Calculated properties

r2SCAN+SOC run on Nb1 Pt3 Ru6 Ta2 (C2/m, #12) finished: formation energy = -0.48 eV per atom
r2SCAN run on Nb4AlSiC2 (P-6m2) finished: formation energy = -0.63 eV per atom
r2SCAN run on As1 In3 S3 (Cm, #8) finished: formation energy = -0.62 eV per atom
rSCAN run on Ca1 Ir1 Zr1 (P4/nmm, #129) (remark: doubtful: it includes the strain energy of another functional's geometry) finished: formation energy = -0.65 eV per atom
LDA run on Ag1 Sn1 (Amm2, #38) (remark: doubtful: it includes the strain energy of another functional's geometry) finished: formation energy = 0.13 eV per atom
HSE06 run on Ca1 In1 S1 Se1 (R3m, #160) finished: formation energy = -1.20 eV per atom
r2SCAN+SOC run on Ag2CdSiSSe3 (Cm) (remark: doubtful: it includes the strain energy of another functional's geometry) finished: formation energy = -0.47 eV per atom
PBEsol run on Ag1 Au1 In1 Pd1 (P42/mmc, #131) finished: formation energy = -0.28 eV per atom